Computed values

Formula & Symmetry & System & Theory & Remark & Surface energy [J m⁻²] \\
\hline
tetragonal beryllium cadmium telluride BeCd3Te4 & I-42m, tetragonal & (100) face, 15.7 Å thick & MACE-MPA-0 (machine-learned potential) & - & 0.5 \\
tetragonal calcium silver copper silicide CaAgCuSi2 & I-4m2, tetragonal & (100) face, 4.1 Å thick & PET-OMat-S (machine-learned potential) & - & 0.9 \\
CsBeBr3 & Cmc21 & (010) surface, 7.1 Å film & TM & doubtful: it includes the strain energy of another functional's geometry & 0.1 \\
tetragonal intermetallic La2Au2Ga & P4/mbm, tetragonal & (100) face, 11.8 Å thick & PET-MAD-S 1.6 (machine-learned potential) & - & 1.1 \\
monoclinic cadmium metastannate (CdSnO3) & P2_1/m, monoclinic & (010) face, 11.4 Å thick & MACE-MPA-0 (machine-learned potential) & - & 1.0 \\
orthorhombic ruthenium tungsten oxide RuWO5 & Pmma, orthorhombic & (110) face, 6.7 Å thick & r2SCAN & - & 1.7 \\
rhombohedral KClF2 & R-3m, rhombohedral & (11-20) face, 6.5 Å thick & SCAN+rVV10 & doubtful: it includes the strain energy of another functional's geometry & 0.2 \\
rhombohedral potassium calcium bromide (KCaBr3) & R-3, rhombohedral & (0001) face, 14.3 Å thick & TM & doubtful: it includes the strain energy of another functional's geometry & 0.1 \\